Simulation summary

MgCuSn in F-43m by HSE06 (remark: not checked against measurements) => ρ₀λ product (constant mean free path approximation) 10.7 ×10⁻¹⁶ Ω m²
PdSbTe in P2_13, No. 198, r2SCAN lattice parameters and atomic positions by HSE06 => ρ₀λ product (constant mean free path approximation) 20.6 ×10⁻¹⁶ Ω m²
Cu3Au-type Ir3Zr by TASK (remark: not checked against measurements) => ρ₀λ product (constant mean free path approximation) 8.31 ×10⁻¹⁶ Ω m²
Y3Pd4 in R-3, r2SCAN structure by r2SCAN => (ρ₀λ)_a, constant mean free path 27.2 ×10⁻¹⁶ Ω m², ρλ along the c axis at constant λ 22.9 ×10⁻¹⁶ Ω m², resistivity times electron mean free path (same λ for all states, from the directional mean of the conductivity) 25.6 ×10⁻¹⁶ Ω m²
BaZn5 in Cmcm, r2SCAN structure, axes c < b < a by LAK => (ρ₀λ)_a, constant mean free path 25.6 ×10⁻¹⁶ Ω m², product of bulk resistivity and electron mean free path for current along b, with constant mean free path 19.9 ×10⁻¹⁶ Ω m², ρλ along the c axis at constant λ 15.4 ×10⁻¹⁶ Ω m², resistivity times electron mean free path (same λ for all states, from the directional mean of the conductivity) 19.4 ×10⁻¹⁶ Ω m²
D022 Al3Hf in I4/mmm, No. 139, Strukturbericht D0_22 by r2SCAN (remark: not checked against measurements) => (ρ₀λ)_a, constant mean free path 14.8 ×10⁻¹⁶ Ω m², ρλ along the c axis at constant λ 16.0 ×10⁻¹⁶ Ω m², product of bulk resistivity and electron mean free path, averaged over current directions, with constant mean free path 15.2 ×10⁻¹⁶ Ω m²
Bi2GaLa in P6/mmm, No. 191, r2SCAN lattice parameters and atomic positions by LAK (remark: without dispersion, so weakly bound layers or chains may lie too far apart) => (ρ₀λ)_a, constant mean free path 51.0 ×10⁻¹⁶ Ω m², ρλ along the c axis at constant λ 18.4 ×10⁻¹⁶ Ω m², resistivity times electron mean free path (same λ for all states, from the directional mean of the conductivity) 32.1 ×10⁻¹⁶ Ω m²
jacutingaite (HgPt2Se3), r2SCAN lattice parameters and atomic positions by r2SCAN => (ρ₀λ)_a, constant mean free path 71.9 ×10⁻¹⁶ Ω m², ρλ along the c axis at constant λ 121 ×10⁻¹⁶ Ω m², resistivity times electron mean free path (same λ for all states, from the directional mean of the conductivity) 83.1 ×10⁻¹⁶ Ω m²
CaSnZn in P6_3mc, No. 186, r2SCAN lattice parameters and atomic positions by r2SCAN + spin-orbit coupling => (ρ₀λ)_a, constant mean free path 87.4 ×10⁻¹⁶ Ω m², ρλ along the c axis at constant λ 165 ×10⁻¹⁶ Ω m², resistivity times electron mean free path (same λ for all states, from the directional mean of the conductivity) 104 ×10⁻¹⁶ Ω m²
Ba3Bi4Li4 in Immm, No. 71, r2SCAN-relaxed structure, a < b < c by LAK (remark: without dispersion, so weakly bound layers or chains may lie too far apart) => (ρ₀λ)_a, constant mean free path 125 ×10⁻¹⁶ Ω m², product of bulk resistivity and electron mean free path for current along b, with constant mean free path 62.1 ×10⁻¹⁶ Ω m², ρλ along the c axis at constant λ 567 ×10⁻¹⁶ Ω m², resistivity times electron mean free path (same λ for all states, from the directional mean of the conductivity) 116 ×10⁻¹⁶ Ω m²
AgSb2Y in P4/nmm, No. 129, r2SCAN lattice parameters and atomic positions by HSE06 => (ρ₀λ)_a, constant mean free path 18.3 ×10⁻¹⁶ Ω m², ρλ along the c axis at constant λ 90.3 ×10⁻¹⁶ Ω m², resistivity times electron mean free path (same λ for all states, from the directional mean of the conductivity) 24.9 ×10⁻¹⁶ Ω m²
MgHg in Pm-3m, r2SCAN structure by PBEsol => ρ₀λ product (constant mean free path approximation) 7.79 ×10⁻¹⁶ Ω m²